## PbZn₃Se₄ [P4̄3m, No. 215]
HSE06 hybrid DFT results
heat of formation: -0.65 eV atom⁻¹

## Ti2AlN [P63/mmc]
r2SCAN+SOC results
heat of formation: -1.30 eV atom⁻¹